First-principles data

Q: What does r2SCAN give for MgCrIn5 (P4/mmm, no. 123)?
A: The absorption of a small sphere in water (400 to 700 nm) is 9.9 μm²/μm³ and the absorption of a small sphere in water (700 to 1350 nm) is 2.6 μm²/μm³.

Task: estimate the r2SCAN result for CaRh6Bi4 (P-6m2, no. 187).
Answer: mean Bader basin volume (Ca) 14.3 Å³, mean Bader basin volume (Rh) 19.2 Å³ and mean Bader basin volume (Bi) 21.7 Å³

Task: estimate the r²SCAN+U+rVV10 result for Ni2(TeO3)Cl2 (P21/m).
Answer: mean Bader charge (Ni) 1.30 e, mean Bader charge (Te) 2.38 e, mean Bader charge (Cl) -0.65 e and mean Bader charge (O) -1.23 e

Task: estimate the r2SCAN result for TiCr3Ga2C2 (P3m1, no. 156).
Answer: nearest neighbours (Cr–C) 1.99 Å, nearest neighbours (Ti–C) 2.11 Å and nearest neighbours (Cr–Ga) 2.69 Å

Q: What does r2SCAN give for SrNpZrO6 (P-31c, no. 163)?
A: The sizes of spin moments (with spin-orbit coupling, Np) is 0.93 μB and the net spin moment (with spin-orbit coupling) is 0.94 μB per formula unit.

Task: estimate the r2SCAN result for ScNbPd6 (P4/mmm, no. 123).
Answer: calculated band gap 0.00 eV

Task: estimate the r2SCAN result for Cs2ZnPb (Cmcm, no. 63).
Answer: hole mass (along a) 0.81 m_e, hole mass (along c) 1.8 m_e and hole mass (along b) 3.1 m_e

Q: What does r2SCAN give for ZrNiRhGa (I-4m2, no. 119)?
A: The plasma frequency is 1.85 eV, the rms Fermi velocity is 3.08 ×10⁵ m/s, the resistivity times mean free path is 48.4 ×10⁻¹⁶ Ω m², the lowest plasma frequency is 1.58 eV, the highest plasma frequency is 2.29 eV and the resistivity times mean free path along best axis is 31.6 ×10⁻¹⁶ Ω m².

Q: What does r²SCAN+rVV10 give for K2OsI2Cl4 (C2/m)?
A: The sizes of spin moments (with spin-orbit coupling, Os) is 1.08 μB.

Task: estimate the r²SCAN+U+rVV10 result for Tl4VBr7 (C2/m, no. 12).
Answer: largest spin moment within a sphere 1.87 μB

Task: estimate the r²SCAN+rVV10 result for Cs3Hg2Cl2F5 (I4/mmm).
Answer: electrons per atom (filled shells, Cs 5p) 6.0, band centre from the valence band top (filled shells, Cs 5p) -6.08 eV, electrons per atom (filled shells, Hg 5d) 9.9, band centre from the valence band top (filled shells, Hg 5d) -4.61 eV, electrons per atom (filled shells, Cl 3p) 5.7 and band centre from the valence band top (filled shells, Cl 3p) -1.61 eV

Task: estimate the r2SCAN result for CoPd3In2Se6 (P-3m1).
Answer: absorption of a small sphere in water (400 to 700 nm) 16 μm²/μm³ and absorption of a small sphere in water (700 to 1350 nm) 4.6 μm²/μm³

Q: What does r2SCAN give for La2RuAgC (P4/mmm, no. 123)?
A: The field gradient Vzz (La) is -28.3 ×10²¹ V/m², the field gradient's asymmetry (La) is 0.32, the quadrupole coupling size (La) is 141 MHz, the highest NQR line (La) is 29.9 MHz, the field gradient Vzz (Ru) is -29.3 ×10²¹ V/m² and the field gradient's asymmetry (Ru) is 0.00.

Task: estimate the r2SCAN result for Ca3AgIn3Si2 (P-62m).
Answer: mean Bader basin volume (Ca) 14.4 Å³, mean Bader basin volume (Ag) 25.6 Å³, mean Bader basin volume (In) 26.0 Å³ and mean Bader basin volume (Si) 31.2 Å³

Q: What does r2SCAN give for Ti3Nb3GeSi2 (P-62m, no. 189)?
A: The plasma frequency is 2.13 eV, the rms Fermi velocity is 2.23 ×10⁵ m/s, the resistivity times mean free path is 25.4 ×10⁻¹⁶ Ω m², the lowest plasma frequency is 1.94 eV, the highest plasma frequency is 2.22 eV and the resistivity times mean free path along best axis is 23.3 ×10⁻¹⁶ Ω m².

Task: estimate the r2SCAN result for YNiGa3Ge (I4mm, no. 107).
Answer: shear modulus 44.5 GPa, Young's modulus 115 GPa, Poisson ratio 0.29, density 6.86 g/cm³, hydrostatic bulk modulus 92.9 GPa and universal anisotropy index 0.14